AgScRb2Cl6 in P4/mmm; DFT-PBEsol; formation enthalpy -1.78 eV per atom
Cs6OBr4 in R-3c, biaxially strained by +0.8% in the (0001) plane; DFT-PBE; calculated energy band gap 1.85 eV
Co5Li5B2 in F-43m; DFT-PBE; cell length a 10.04 Å
Pb2SnSe3 in P-3m1; DFT-PBE; elastic stiffness constant C44 41.16 GPa; Poisson's ratio from the Hill-averaged bulk and shear moduli 0.252; polycrystalline longitudinal sound velocity 3.407 km/s; transverse wave speed cT in a polycrystalline solid 1.963 km/s; elastic Debye temperature θD 210.4 K
Cu2SSe in P3m1; DFT (LDA); N(E) within ~0.4 eV of EF 0.302 states/eV per atom
GeSi11 in P3m1; DFT-PBEsol; cell length a 3.838 Å; cell parameter along the c axis 19.04 Å; calculated density 2.609 g/cm3; average nearest-neighbor distance 2.355 Å
TiSiGe in C2/m, biaxially strained by +1.2% in the (001) plane; PET-OMat-S (machine-learned potential); energy relative to the unstrained structure 2.406 meV/atom; direction-averaged in-plane stress σip (positive for tension) 2.037 GPa
GaAlP2 in Cm; GFN1-xTB (tight binding); V/N 21.9 Å3/atom
Nb3MoO8 in Cmmm, -2% biaxial strain in the (100) plane; WC; magnetic moment 0.17 μ_B/atom
Na3As-type Na3Sb, biaxially strained by -1.5% in the (0001) plane; PBE+D3(BJ); wavenumber of the lowest-lying optical phonon at the Brillouin zone centre (negative if imaginary) 46.46 cm-1
AlGaIn2Sb4 in Pm; PET-OMat-S (machine-learned potential); V/N 33.2 Å3/atom
Pb2BiVO6 in P4/mmm, at 4 GPa; DFT-PBEsol (remark: not the ground state); N(E) within ~0.2 eV of EF 0.244 states/eV per atom; spin polarisation of the electronic states near the Fermi level 77.15 %; maximum local spin moment 0.966 μB